formula, symmetry, theory, largest local moment [μB], magnetization [T], magnitude of the spin polarization at the Fermi level [%], energy of the lowest non-ferromagnetic order relative to the ferromagnetic state [meV per magnetic atom]
Cr3AlC, Pm-3m, r2SCAN, 1.98, 1.33, 24, 6